Simulation summary

Formula & Space group & Case & Theory & Defect formation enthalpy ΔH$_f$ [eV] \\
\hline
CdZn$_7$S$_6$Te$_2$ & Cm, monoclinic & neutral Cd interstitial, 32-atom supercell, elemental reference states & SevenNet-0 (machine-learned potential) & 1.84 \\